{"compound": "a-InGaZnO4 model prepared by cooling at 270 K/ps", "system": "In atom (neighbours O at 2.06, 2.07, 2.14, 2.14 and 2.20 Å; nearest metal Zn at 2.94 Å; 4.93 Å from the defect) at an O vacancy (charge +1; the missing O was bonded to 1 In and 3 Zn; nearest metals In at 1.8 Å, Zn at 2.2 Å, Zn at 2.4 Å, Zn at 2.5 Å and Ga at 3.5 Å)", "method": "HSE06 on r2SCAN geometries", "remark": "not checked against measurements; a learned potential made the glass; it may ionize in a larger cell; this method's Ga and In couplings were 30 to 70% too small in two measured radicals; the isotropic part lacks core polarization; this form is never the stable one in HSE06", "isotropic ¹¹⁵In hyperfine coupling [MHz]": 85.0, "principal ¹¹⁵In hyperfine value (smallest in size) [MHz]": 83.0, "principal ¹¹⁵In hyperfine value (middle in size) [MHz]": 84.0, "principal ¹¹⁵In hyperfine value (largest in size) [MHz]": 89.0}